DFT results

## Ba2CuPPd6 (space group R-3m), Zn_Cu defect, 1 in 4
DFT (r2SCAN) results
lattice parameter a: 6.828 Å
c-axis length: 15.36 Å
average distance from the dopant site to its 6 nearest neighbors: 2.485 Å
relative change in volume per atom: 0.399 %

## N7Nb4Ta2V (space group P-6m2), Hf_Ta defect, 25% Hf
DFT (r2SCAN) results
lattice parameter a: 2.933 Å
c-axis length: 19.92 Å
average distance from the dopant site to its 6 nearest neighbors: 2.266 Å
relative change in volume per atom: 0.610 %

## Ti5Ge3O (space group P63/mcm)
DFT (r2SCAN) results
lattice parameter a: 7.499 Å
c-axis length: 5.211 Å

## AlFe3Sc2 (space group P6_3/mmc), Zr_Sc defect, 1 in 12
DFT (r2SCAN) results
lattice parameter a: 5.076 Å
c-axis length: 8.231 Å
average distance from the dopant site to its 16 nearest neighbors: 2.997 Å
relative change in volume per atom: -0.011 %

## Ti3IrCo2 (space group P4/mmm)
DFT (PBEsol) results
lattice parameter a: 2.941 Å
c-axis length: 9.256 Å
crystal density: 9.411 g/cm^3
average nearest-neighbor distance: 2.564 Å
minimum nearest-neighbour distance: 2.538 Å

## AgCa2P3Zn2 (space group P6_3/mmc)
DFT (r2SCAN) results
lattice parameter a: 4.163 Å
c-axis length: 21.26 Å

## 24R-SiC (space group R3m), Be substituting for Si (site 4 of 8), 3.12% Be
DFT (r2SCAN) results
lattice parameter a: 3.074 Å
c-axis length: 60.52 Å
average distance from the dopant site to its 4 nearest neighbors: 1.927 Å
relative change in volume per atom: -0.122 %

## K2AuBr4 (space group P4/mmm, no. 123), substitutional Rb on the K site, 1 out of 8
DFT (r2SCAN) results
lattice parameter a: 7.522 Å
c-axis length: 4.302 Å
average distance from the dopant site to its 8 nearest neighbors: 3.485 Å
relative change in volume per atom: 1.319 %